Simulation summary

r2SCANh run on CI6La3 (space group P-1) finished: computed band gap = 1.23 eV
r2SCAN+U run on CuO5Zn4 (space group I-4) finished: shear modulus = 33 GPa, Young's modulus = 93 GPa
r2SCAN+rVV10 run on I3Tl(10-10) surface (space group P-3c1) finished: ionization energy = 6.08 eV
r2SCAN+rVV10 run on GaInK2Sn4(111) surface (space group Cc) (remark: may be polar) finished: surface energy = 0.60 J/m2